Computed values

formula, space group, case, functional, remark, heat of formation [eV per atom], expt.
SnTiCa₂O₆, Fm-3m, -, r2SCAN, -, -2.85, -
Al₂Cu₃FeHf₂, P3m1, -, PBEsol, -, -0.31, -
PbNb₄C₂, R-3m, -, r2SCAN, -, -0.44, -
RhIr₂S₈, P-1, -, PBEsol, -, -0.47, -
InAl₃Ga₂N₆, P1, -, PET-OMAD-S (machine-learned potential), -, -0.92, -
RhHfLiGe, F-43m, -, HSE06, -, -0.90, -
C₁₆H₈Te₃, P2₁2₁2₁, -, rVV10, -, 0.14, -
Ag3InSnBi, R3, -, r²SCAN+rVV10, doubtful: it includes the strain energy of another functional's geometry, 0.10, -
La4PbAsTe2, P2/m, -, HSE06, doubtful: it includes the strain energy of another functional's geometry, -1.62, -
GeSiC₂, R3m, -, rev-vdW-DF2, -, 0.59, -
Bi₂S₂Se, R3m, -, PET-OMAD-S+D3(BJ) (machine-learned potential), -, -0.47, -
Ni₄Fe₅Si₃, C2/m, -, N12, doubtful: it includes the strain energy of another functional's geometry, -0.45, -
CaOF, C2/m, -, PBEsol+D3(BJ)-ATM, -, -3.07, -
CdSnP2, P-4m2, -, BLYP, -, -0.13, CdSnP2 (I-42d): formation enthalpy -89.8 kJ/mol
Ti3Ni4, I4/mmm, -, PBEsol, -, -0.36, -
Pb₄MgS₅, R-3m, -, PET-MAD-S 1.6 (machine-learned potential), -, -0.87, -
HgMg₃TeSe₃, Ima2, -, r2SCAN, -, -1.06, -
SrGeSb₂O₈, C2/m, -, PBEsol, -, -1.67, -
BiSO, I4/mmm, -, rSCAN, doubtful: it includes the strain energy of another functional's geometry, -0.93, -
CdAl2SiO6, R3, -, r2SCAN, -, -2.65, -
BiTi₂Sc₂Sb, Cmmm, -, HSE06, doubtful: it includes the strain energy of another functional's geometry, -0.64, -
Ni₅Co₂Ru₅, C2/m, -, r2SCAN, doubtful, 0.15, -
FeScGe, I4/mmm, FM, SOGGA11, -, -0.71, -
Y3Co3Ge, Cmcm, -, HSE06, doubtful: it relaxed to a cell whose proportions differ from the given one's by over 8%, -0.07, -
Cd8Al, I4/mmm, -, PET-OMat-S (machine-learned potential), -, 0.05, -
ZnIr₄Ca₂Si₃, P-4m2, -, r2SCAN, -, -0.88, -
TaAlMg₂O₆, R3, -, RPA@r²SCAN, -, -3.14, -
Al₂In₅N₃As₄, R3m, -, r2SCAN, -, -0.17, -
SrAg2Ga3, P6/mmm, -, TPSS, doubtful: it includes the strain energy of another functional's geometry, -0.30, -
Ni6Ge2Si, P-62m, -, rMS-RPBEl, -, -0.42, -
MoNbN₂, Pmma, -, MACE-MPA-0 (machine-learned potential), -, -0.66, -
Cu2Ga2SeTe3, Amm2, -, PBEsol, doubtful: it relaxed to a cell whose proportions differ from the given one's by over 8%, -0.24, -